First-principles data

RPBE run on diffusion of the Ti vacancy along the Σ3 (111)[1-10] symmetric tilt grain boundary in rock-salt TiN (remark: not checked against measurements) finished: defect formation energy at the boundary minus that of the same defect in bulk TiN = 0.09 eV